DFT-PBEsol gives a KLuS2(11-20) slab (space group R-3m, no. 166) (6.0 Å film) (remark: doubtful: it includes the strain energy of another functional's geometry) a surface energy of 0.86 J/m².

HSE06@PBE predicts that Mg2ZrO4 (space group I-42d, no. 122) has a calculated widest gap near the Fermi level of 5.278 eV and a calculated gap between filled and empty levels of 5.278 eV.